With GGA-PBE, we obtain for a free-standing 2D crystal of ordered W₀.₅Mo₀.₅S₂ (-1% in-plane biaxial strain) an electron affinity χ of 3.97 eV.

Calculations on a free-standing 2D crystal of SnSO₄ (-1% in-plane biaxial strain) with GGA-PBE yield an electron affinity χ of 3.63 eV.